First-principles data

r2SCAN+rVV10 gives Ge2 Hg3 Se8 Tl2 [P222, #16] a ρ of 7.08 g/cm^3, a formation energy ΔE$_{cp}$ relative to the most competing phases of 11 meV per atom and a crystal binding energy relative to isolated atoms of 2.78 eV per atom.
r2SCAN predicts that Zr2AuAl3 [R-3m] has a ρ of 7.21 g/cm^3, a formation energy ΔE$_{cp}$ relative to the most competing phases of -38 meV per atom, a crystal binding energy relative to isolated atoms of 4.95 eV per atom and a total DOS at the Fermi energy of 0.50 per eV per atom.
r2SCAN+U predicts that LiFeSi2O6 [P21] has a ρ of 1.32 g/cm^3 and a formation energy ΔE$_{cp}$ relative to the most competing phases of 140 meV per atom.
r2SCAN+rVV10 predicts that chalcopyrite BeSiAs$_{2}$ has a ρ of 4.13 g/cm^3, a formation energy ΔE$_{cp}$ relative to the most competing phases of -118 meV per atom and a crystal binding energy relative to isolated atoms of 4.00 eV per atom.
r2SCAN predicts that NiAs-type nickel bismuthide [P6$_{3}$/mmc, #194] has a ρ of 11.56 g/cm^3, a crystal binding energy relative to isolated atoms of 3.44 eV per atom and a total DOS at the Fermi energy of 0.63 per eV per atom.
r2SCAN+D4 predicts that As2O3 [P21] has a ρ of 3.80 g/cm^3 and a formation energy ΔE$_{cp}$ relative to the most competing phases of 27 meV per atom. When As2O3 (phase not stated) is measured, the density is 3.85 g/cm³.
r2SCAN predicts that Li10Ti3Si2O15 [Cmc21] has a ρ of 2.68 g/cm^3, a formation energy ΔE$_{cp}$ relative to the most competing phases of 46 meV per atom and a crystal binding energy relative to isolated atoms of 5.50 eV per atom.
r2SCAN predicts that Mg1 O7 Re1 V1 [P2$_{1}$, #4] has a ρ of 3.63 g/cm^3, a formation energy ΔE$_{cp}$ relative to the most competing phases of 112 meV per atom and a crystal binding energy relative to isolated atoms of 5.60 eV per atom.
r2SCAN predicts that Co3PtH [Pm-3m] has a ρ of 12.45 g/cm^3, a formation energy ΔE$_{cp}$ relative to the most competing phases of 98 meV per atom, a crystal binding energy relative to isolated atoms of 4.43 eV per atom and a total DOS at the Fermi energy of 0.67 per eV per atom.
r2SCAN gives Be1 O3 Si1 [Ama2, #40] a ρ of 2.33 g/cm^3, a formation energy ΔE$_{cp}$ relative to the most competing phases of 124 meV per atom and a crystal binding energy relative to isolated atoms of 6.29 eV per atom.
r2SCAN+U gives F3 Fe1 Li1 [Fddd, #70] a ρ of 3.54 g/cm^3.
r2SCAN gives HgCmF$_{5}$ [P6$_{3}$/mmc, #194] a ρ of 9.41 g/cm^3, a formation energy ΔE$_{cp}$ relative to the most competing phases of 34 meV per atom and a crystal binding energy relative to isolated atoms of 4.33 eV per atom.
r2SCAN+rVV10 gives UO2(OH)2·H2O [P21/m] a ρ of 4.77 g/cm^3, a formation energy ΔE$_{cp}$ relative to the most competing phases of 35 meV per atom and a crystal binding energy relative to isolated atoms of 4.87 eV per atom. As measured, UO2(OH)2(H2O) (schoepite) has a density of 4.8 g/cm³.
r2SCAN predicts that Ag2 Cd1 Pd5 Sn2 [R$\bar{3}$m, #166] has a ρ of 10.82 g/cm^3, a formation energy ΔE$_{cp}$ relative to the most competing phases of 45 meV per atom, a crystal binding energy relative to isolated atoms of 3.75 eV per atom and a total DOS at the Fermi energy of 0.35 per eV per atom.
r2SCAN gives La1 Ni3 Rh2 [P6/mmm, #191] a ρ of 9.33 g/cm^3, a formation energy ΔE$_{cp}$ relative to the most competing phases of 109 meV per atom, a crystal binding energy relative to isolated atoms of 5.05 eV per atom and a total DOS at the Fermi energy of 0.82 per eV per atom.
r2SCAN+rVV10 predicts that Cd2 Fe2 Mn5 S10 [P$\bar{1}$, #2] has a ρ of 4.56 g/cm^3, a formation energy ΔE$_{cp}$ relative to the most competing phases of 115 meV per atom and a crystal binding energy relative to isolated atoms of 3.97 eV per atom.
r2SCAN gives Ca5Mo2As4S2 [C2/m] a ρ of 3.97 g/cm^3, a formation energy ΔE$_{cp}$ relative to the most competing phases of 151 meV per atom and a crystal binding energy relative to isolated atoms of 4.26 eV per atom.
r2SCAN gives Au1 K3 Se2 [R$\bar{3}$c, #167] a ρ of 3.75 g/cm^3, a formation energy ΔE$_{cp}$ relative to the most competing phases of -57 meV per atom and a crystal binding energy relative to isolated atoms of 2.97 eV per atom.
PBE gives Ca1 Sb1 Sc1 Te1 [R3m, #160] a ρ of 4.77 g/cm^3, a formation energy ΔE$_{cp}$ relative to the most competing phases of 93 meV per atom, a crystal binding energy relative to isolated atoms of 3.99 eV per atom and a total DOS at the Fermi energy of 0.037 per eV per atom.
r2SCAN predicts that Mo2 Si6 W1 [C222, #21] has a ρ of 7.55 g/cm^3, a formation energy ΔE$_{cp}$ relative to the most competing phases of 42 meV per atom and a total DOS at the Fermi energy of 0.006 per eV per atom.
r2SCAN gives CdPdCl4 [P-42c] a ρ of 3.75 g/cm^3, a formation energy ΔE$_{cp}$ relative to the most competing phases of 65 meV per atom and a crystal binding energy relative to isolated atoms of 2.69 eV per atom.
PBE gives Mn3 Rh1 Si1 [P2$_{1}$, #4] a ρ of 7.59 g/cm^3, a formation energy ΔE$_{cp}$ relative to the most competing phases of 83 meV per atom, a crystal binding energy relative to isolated atoms of 4.67 eV per atom and a total DOS at the Fermi energy of 0.79 per eV per atom.
r2SCAN+U+rVV10 gives Co1 O4 Tc1 [Cmmm, #65] a ρ of 6.15 g/cm^3, a formation energy ΔE$_{cp}$ relative to the most competing phases of 26 meV per atom and a total DOS at the Fermi energy of 0.13 per eV per atom.
r2SCAN+rVV10 predicts that Ni3 O8 Se1 [R$\bar{3}$m, #166] has a ρ of 5.20 g/cm^3, a formation energy ΔE$_{cp}$ relative to the most competing phases of 107 meV per atom, a crystal binding energy relative to isolated atoms of 4.18 eV per atom and a total DOS at the Fermi energy of 0.32 per eV per atom.